Simulation summary

[r2SCAN on HSE06 geometries] ferroelectric orthorhombic HfO2, lanthanum substituting for hafnium adjacent to hydrogen in an interstitial position, charge -1, spin 1/2, about C1 symmetry, nucleus: O with 1 H at 1.61 Å, 2 Hf at 2.03 to 2.09 Å and 1 La at 2.26 Å, 1.61 Å from the atom with the most spin (remark: this charge is never the stable one; the electron may be partly the host's own): CQ(¹⁷O) = -3.88 MHz, net spin within the atom's Voronoi cell = 0.249 electrons
[HISS] vacancy on the Ga site near the interface of Si3N4 on both polar surfaces of Al0.25Ga0.75N, 0.7 Å into the Al0.25Ga0.75N from interface 1, the metal face, (0001), of Al0.25Ga0.75N against Si3N4, at a site bonded to 4 N, Fermi level at the VBM of Al0.25Ga0.75N, against α-Ga (remark: one site in one model; includes a wider rearrangement of the stack; a hybrid's energy for a metal is a doubtful reference; not checked against measurements): E_form(q = +2) = 3.91 eV, E_form(q = +1) = 5.14 eV
[r2SCAN+rVV10//rev-vdW-DF2] elementary step *SiHF2 → *SiF2 + *H on tetragonal-phase MoSi2(110) with mixed Mo/Si termination (remark: not checked against measurements): energy of reaction with all species adsorbed separately = 0.15 eV
[transition-state theory on PBEsol] single Ta adatom at a square-microfacet (A-type) step on the Pt(111) surface (remark: the same calculation in r2SCAN+rVV10 missed its lab check on barriers; the adatom is metastable, as it's lower once it enters or rearranges the surface): jump rate per path over the step edge to the lower terrace at 25 °C = 2.7e-12 s⁻¹, jump rate per path over the step edge to the lower terrace at 100 °C = 1.8e-07 s⁻¹, jump rate per path over the step edge to the lower terrace at 250 °C = 0.058 s⁻¹, jump rate per path over the step edge to the lower terrace at 400 °C = 66 s⁻¹
[LAK on r2SCAN geometries] gallium zinc oxide (amorphous, 2 Ga per 1 Zn), Ga atom (bonded to 4 O; 3.28 Å from the defect) at an O vacancy (charge +2; the missing O was bonded to 2 Ga and 1 Zn; nearest metals Zn at 2.4 Å, Ga at 2.5 Å, Ga at 2.8 Å, Ga at 2.9 Å and Zn at 3.3 Å) (remark: such values missed their lab check; a learned potential made the glass; the sign means little, as η is near 1): C_Q (e²qQ/h) of ⁷¹Ga = -15.3 MHz
[r2SCAN+rVV10] amorphous Al2O3 (7.2 OH/nm²), etch step HCl(g) → Cl (held as an anion, near the surface but with no covalent bond to it) + H (on 1 OH), with the surface's O-H formed, and O-H parted (HCl splitting its H-Cl bond, starting over Al and O), periodic surface cell, 1.11 nm² in area (remark: not checked against measurements; one patch of a glass that a learned potential made; the surface is metastable, as it has a lower form): adsorption energy before reaction (negative if bound) = -0.53 eV, reaction energy with the separated reactants as the zero of energy = -1.33 eV
[optB88-vdW//rev-vdW-DF2] N2 on Ru(0001) in the presence of preadsorbed acac (2.5 ligands/nm²), 1.59 nm² cell, acac: acetylacetonate (remark: the same calculation in rev-vdW-DF2 missed its lab check on clean surfaces): chemisorption or physisorption energy (negative if bound) = -0.72 eV
[HSE06] Al7BN8 in Cm, cobalt substituting for boron, alloy with an ordered atomic arrangement (remark: this method missed its lab check on levels): 300 K emission peak width (FWHM) for capture of a CBM electron by the 0 charge state = 0.60 eV
[DD-PBE0 on HSE06 geometries] c-BN, magnesium substituting for boron adjacent to a vacant nitrogen site, charge +1, spin 1/2, about C3v symmetry, nucleus: B with 3 N at 1.48 to 1.49 Å, with the most spin, mean of 3 alike: isotropic component of the boron-11 hyperfine interaction = 7.30 MHz, b(¹¹B) (A∥ = a + 2b) = 10.2 MHz, e²qQ/h for ¹¹B = 3.42 MHz, net spin within the atom's Voronoi cell = 0.166 electrons
[rev-vdW-DF2] CH2CO adsorbed on Si-terminated MnP-structured RhSi(011) (b < a < c) precovered with 15.2 Si nm⁻², slab area 1.58 × 10⁻¹⁴ cm² per cell: q_ads (Bader) = -1.47 e, ΔΦ_ads = 0.00 eV, largest harmonic frequency of the adsorbed species = 3139 cm⁻¹
[PBEsol on r2SCAN+rVV10 geometries] unsupported (001) nanosheet comprising 6 cationic layers of antipolar Pbca-HfO2, Miller indices on a 10.0 × 5.2 × 5.0 Å lattice, bare, 1 Al dopant(s) on Hf sites + 1 H interstitial(s) per 52 Å², dopants in the first cation plane (remark: not checked against measurements): solution energy E_sol of Al from corundum and H2O, with release of monoclinic HfO2 = -0.947 eV per Al, change in vacuum-level discontinuity on dopant incorporation (surface near the dopants minus remote surface) = -0.93 eV
[r2SCAN+rVV10] cation-codoped polar orthorhombic HfO2 containing La (12.5% of cation sites) and Mo (6.25% of cation sites), zero stress, single Hf26La4Mo2O64 SQS, single domain, axis 1 ∥ long axis, axis 3 ∥ P (fluorite reference) (remark: not checked against measurements): d33,f of a substrate-clamped film along the c axis = -5.43 pm/V
[r2SCAN ΔSCF on r2SCAN+rVV10 geometries] (0001) surface of β-Si3N4 with 6.0 F/nm² and 6.0 NH/nm², O atom (bonded to C and Al; accepting an H bond from N) of intact adsorbed AlMe2(OiPr), surface coverage 0.67 nm⁻² (remark: not checked against measurements; at best metastable, as a reacted form is lower): chemical shift ΔEb of the O 1s photoelectron line, taking O attached to C and Al in gas-phase AlMe₂(OiPr) as zero = -1.00 eV, initial-state part of the O 1s shift (relative to O bonded to C and Al in gaseous AlMe2(OiPr)) = -0.10 eV, final-state (screening) part of the O 1s shift (relative to O bonded to C and Al in gaseous AlMe2(OiPr)) = -0.90 eV
[r2SCAN+rVV10//rev-vdW-DF2] the reaction Mo(N(CH3)2)4* → Mo(CH3NCH2)(N(CH3)2)3* + H* on Mo(321) precovered with 3.0 N(CH3)2 per nm², 1.67 nm² cell (remark: the same calculation in rev-vdW-DF2 missed its lab check on clean surfaces' barriers): activation energy from the adsorbed reactant = 0.51 eV, transition-state energy relative to the gas-phase reactant = -1.99 eV, ETS(covered) − ETS(clean), both relative to the gas phase = 2.28 eV
[r2SCAN] substitutional Be on the Ta site in amorphous Ta40W35Si25, average over sites (remark: a learned potential made the glass): local moment on the Be atom = 0 Bohr magnetons, nearest-neighbor distance of Be = 2.34 Å
[r2SCAN+rVV10] Zn-doped Ru(0001)/bilayer graphene coincidence interface, one solute in every 0.82 nm², 13:16 surface cells coincident, 13.9° twist, graphene lattice strained by -1% and -1% (remark: not checked against measurements; an idealized interface, with no sites tried inside the graphene): E_seg^FS, solute from a bulk substitutional site in Ru to the Ru fracture surface (negative = binding) = -1.41 eV
[ωB97M-V/C-PCM//B3LYP-D4] attack of aqueous OH⁻ on the SiGe cluster model SiF3-Si(SiH3)2GeH3 with cleavage of the Si–Si bond, associative attack at 1 molar etchant, with 3 more water molecules included explicitly (remark: this method missed its lab check): Gibbs energy change from the separated reactants to the first intermediate (adduct) at 25 °C = -76.7 kJ mol⁻¹, free energy of the second transition state (formation of the Si–O bond) relative to the isolated reactants at 25 °C = -48.9 kJ mol⁻¹, Gibbs energy ΔG of the 2nd intermediate (addition complex) relative to the infinitely separated reactants at 25 °C = -47.8 kJ mol⁻¹, Gibbs free energy of the Si–Si-cleavage TS3 relative to the free reactants at 25 °C = -27.9 kJ mol⁻¹, ΔG(isolated reactants → IM3) at 25 °C (bond broken and new group on the center in IM3) = -61.3 kJ mol⁻¹, Gibbs free energy of the fourth transition state (H transfer) relative to the separated reactants at 25 °C = -50.4 kJ mol⁻¹
[HSE06] B1 MgO, fluorine substituting for oxygen adjacent to scandium substituting for magnesium, charge 0, spin 1, about Cs symmetry, nucleus: O with 6 Mg at 2.10 to 2.13 Å, 4.56 Å from the atom with the most spin, mean of 2 alike (remark: the ground state is unsure): p-projected spin magnetization within the atom's PAW sphere = 0.004 electrons
[r2SCAN+rVV10] polar orthorhombic (Pca21) Hf0.25Zr0.75O2 with Ca on 3.12% of the cation sites and compensating vacancies on 1.56% of the O sites, stress-free, one quasi-random Zr24Hf7CaO63 cell: average polar anion displacement relative to the fluorite structure = 0.275 Å
[TASK] H_i near the HfO2/GaAs(110) interface, 1.7 Å into the amorphous HfO2 from interface 2, the lower (110) face of GaAs against HfO2, bonded to 1 O at charge +1, bonded to 1 Ga + 1 Hf at charge -1 (remark: one site in one model; one charge is only metastable; the H stays a proton, with its electrons on the stack's own atoms; its depth differs with its charge; the same calculation in HSE06 missed its lab check): (0/-1) charge transition level above the VBM of GaAs = -0.29 eV
[r2SCAN+rVV10 with spin–orbit coupling] titanium adatom defect on an unsupported 2H-MoS2 monolayer with 2% in-plane biaxial tensile strain (remark: such values missed their lab check): (2+/+) charge transition level above the VBM = -0.07 eV, (2+/+) charge transition level below the CBM = 1.36 eV, vacuum-referenced (+2/+1) charge transition level = -6.08 eV, (+/0) charge transition level above the VBM = 0.35 eV, (+/0) charge transition level below the CBM = 0.94 eV, vacuum-referenced (+1/0) charge transition level = -5.66 eV
[HSE06] silicon vacancy (V_Si) near the interface of SiO2 with (001)-oriented Si0.75Ge0.25 coherently strained to silicon, in the Si0.75Ge0.25, 3.5 Å away from interface 1, site bonded to 1 germanium and 3 silicon atoms (remark: one site in one model; one charge is only metastable; a nearby site is lower; a lower state of another sort isn't counted; includes a wider rearrangement of the stack; this method missed its lab check): (+1/0) charge transition level above the VBM of Si0.75Ge0.25 = -0.38 eV, distance below the Si0.75Ge0.25 CBM of the Fermi level at which charge states +1 and 0 have equal formation energy = 1.29 eV, Et − Ev (+1/0), a-SiO2 = 3.36 eV, EC − Et (+1/0, a-SiO2) = 4.12 eV
[HSE06 (partly with r2SCAN force constants) + T-matrix and Boltzmann transport] GaInZnO4 in R3m, lithium substituting for indium, ordered model, q = -2, n_def = 1×10²⁰ cm⁻³, without phonon-carrier scattering (remark: the same calculation in r2SCAN missed its lab check on dopants that give free carriers; the defect's scattering is probably a little low; the real, disordered material conducts heat much less well; rough, as an atom is too loosely held to be harmonic): mean defect scattering rate of 4 THz phonons = 110 ns⁻¹
[ωB97X-D3(BJ)] gas-phase oxidative addition NbCp(CO)3 + SiH2Cl2 → Nb(SiH2Cl)CpCl(CO)3: activation entropy at 298 K and 1 bar relative to the separated reactants on the singlet surface = -193.8 J/(mol K), zero-point energy of the singlet transition state relative to the separated reactants = 5.0 kJ mol⁻¹
[PBEsol (partly with r2SCAN force constants) + T-matrix] bixbyite In2O3, iron substituting for indium, indium site with S6 site symmetry, charge +1, 4 unpaired electrons (remark: not checked against measurements; the defect's scattering is probably a little low; a charged defect's resonance can depend on the cell's size; leaves out scattering by the defect's spin or reorientation; the change in the bonds probably reaches beyond the atoms calculated): minimum resonant phonon-scattering frequency, sharp or broad, from the phase shifts δ(ω) = 3.6 THz
[HSE06 on r2SCAN+rVV10 geometries] zinc blende AlN with Si on 8.33% of the cation sites and C on 8.33% of the anion sites, stress-free, one quasi-random Al44Si4C4N44 cell (remark: not checked against measurements): E − Ewz = 39.0 meV per formula unit
[r2SCAN] NbC in Fm-3m, rhodium substituting for niobium, chemical potentials bounded by the elemental phases or spontaneous vacancy formation, competing compounds not considered (remark: not checked against measurements): dissolution energy of Rh from bulk Rh (Nb-rich) = 2.28 eV, dissolution energy of Rh from bulk Rh (C-rich) = 2.21 eV
[ωB97X-D3(BJ)] the gas-phase abstraction InF3 + GeH3 → InF2 + GeH3F: In–F interatomic distance for the bond that reacts in the first reactant = 1.92 Å, In-F Mayer BO (reacting bond, reactant 1) = 0.91, In Hirshfeld charge (first reactant) = 0.99 e
[ωB97M-V/SMD//B3LYP-D4] solution-phase oxidation by HO2⁻ of the Si–Si linkage in SiH(SiH3)2–SiH3 (a cluster mimicking silicon, with water as solvent), microsolvated by 6 additional H2O, c(etchant) = 1 mol/L, oxidation in multiple steps (remark: this method missed its lab check; the change with temperature is unreliable): activation free energy at 80 °C (largest rise from the reactants or any earlier minimum) = 70.6 kJ mol⁻¹, log10 of the Eyring rate constant per bond (s⁻¹) at 80 °C and 1 M etchant = 2.4
[r2SCAN-D4//ωB97X-D3(BJ)] the gas-phase dissociative electron attachment e⁻ + AsMe2(NEtMe) → AsMe2 + NEtMe⁻ (remark: not checked against measurements): thermodynamic threshold (T = 0 K) = 1.62 eV
[ωB97X-D3(BJ)] gaseous Ti(CH3O)3Cl: total dipole moment = 4.28 D
[harmonic transition-state theory on optB88-vdW//rev-vdW-DF2] Ir–acac bond scission in Ir(acac)(CO)2* yielding Ir(CO)2* + acac* on Ir(111) precovered by 15.5 Zn per nm², 1.61 nm² cell, acac: acetylacetonate (remark: the same calculation in rev-vdW-DF2 missed its lab check on clean surfaces' barriers; DFT didn't follow the whole path; may be too fast, as any rise to the separated fragments isn't counted): lg(k_fwd/s⁻¹) at 200 °C = 4.9, lg(k_fwd/s⁻¹) at 300 °C = 6.3, lg(k_fwd/s⁻¹) at 400 °C = 7.2, common logarithm of the reaction probability per molecule striking the surface from the gas at 300 °C = -2.4